crystal & case & method & remark & result \\
\hline
β-Si$_3$N$_4$ (0001) surface with NH$_2$ and NH densities of 6.0 and 6.0 nm⁻², respectively & reaction N-SiHCl2* + NH2 → N-SiHCl(NH2)* + Cl (ligand's substitution by a radical; following N-H* + SiHCl3 → N-SiHCl2* + HCl; the grafted Si is bonded to one NH of the surface), 1.50 nm² cell & HSE06-D3(BJ)//r²SCAN+rVV10 with a ωB97M-V cluster correction & not checked against measurements; a barrierless path may exist; a higher saddle may lie on the way; a lower path may exist & ΔE$_{TS}$ with reactants at infinite separation as reference 0.22 eV \\
SiO$_2$ (amorphous, low density) & reaction Si-O + NH3 → Si-NH2 + H-O of one molecule with one Si-O bond, mean over 3 typical bonds & rev-vdW-DF2 on r²SCAN+rVV10 geometries & barely checked against measurements; the glass is a bond-switching model; probably about 0.2 eV too low, to judge by coupled cluster on molecules & energy of the transition state with respect to the separated reactants (free molecule and glass) 1.70 eV \\